First-principles data

gaseous Zn(OH)(dmap) (name: (1-dimethylamino-2-propoxo)(hydroxo)zinc) was studied in G0W0@ωB97X-D3(BJ)//ωB97X-D3(BJ) (remark: not checked against measurements), where its binding energy of occupied level 14, counted from the highest, with levels of like energy grouped equals 15.3 eV, its binding energy of occupied level 15, counted from the highest, with levels of like energy grouped equals 16.0 eV, its binding energy of occupied level 16, counted from the highest, with levels of like energy grouped equals 16.2 eV, its binding energy of occupied level 17, counted from the highest, with levels of like energy grouped equals 16.4 eV, its binding energy of occupied level 18, counted from the highest, with levels of like energy grouped equals 16.5 eV and its binding energy of occupied level 19, counted from the highest, with levels of like energy grouped equals 17.0 eV.

gaseous SiF3(NMe2) (name: (dimethylamino)trifluorosilane) was studied in G0W0@ωB97X-D3(BJ)//ωB97X-D3(BJ) (remark: not checked against measurements), where its binding energy of occupied level 14, counted from the highest, with levels of like energy grouped equals 21.8 eV, its binding energy of occupied level 15, counted from the highest, with levels of like energy grouped equals 23.7 eV, its binding energy of occupied level 16, counted from the highest, with levels of like energy grouped equals 28.7 eV, its binding energy of occupied level 17, counted from the highest, with levels of like energy grouped equals 37.5 eV and its binding energy of occupied level 18, counted from the highest, with levels of like energy grouped equals 38.3 eV.

Within G0W0@ωB97X-D3(BJ)//ωB97X-D3(BJ), gaseous GaCpMe2 (name: (cyclopentadienyl)dimethylgallium) (remark: not checked against measurements) is found to have a binding energy of occupied level 14, counted from the highest, with levels of like energy grouped of 26.6 eV.

Within G0W0@ωB97X-D3(BJ)//ωB97X-D3(BJ), gaseous AlPhCl2 (name: dichloro(phenyl)aluminium) (remark: not checked against measurements) is found to have a binding energy of occupied level 14, counted from the highest, with levels of like energy grouped of 15.8 eV, a binding energy of occupied level 15, counted from the highest, with levels of like energy grouped of 17.5 eV, a binding energy of occupied level 16, counted from the highest, with levels of like energy grouped of 19.7 eV, a binding energy of occupied level 17, counted from the highest, with levels of like energy grouped of 23.7 eV, a binding energy of occupied level 18, counted from the highest, with levels of like energy grouped of 25.0 eV and a binding energy of occupied level 19, counted from the highest, with levels of like energy grouped of 26.6 eV.

Within G0W0@ωB97X-D3(BJ)//ωB97X-D3(BJ), gaseous SeMe(NHtBu) (name: (tert-butylamido)(methyl)selenium) (remark: not checked against measurements) is found to have a binding energy of occupied level 14, counted from the highest, with levels of like energy grouped of 22.4 eV, a binding energy of occupied level 15, counted from the highest, with levels of like energy grouped of 23.3 eV, a binding energy of occupied level 16, counted from the highest, with levels of like energy grouped of 24.7 eV and a binding energy of occupied level 17, counted from the highest, with levels of like energy grouped of 27.8 eV.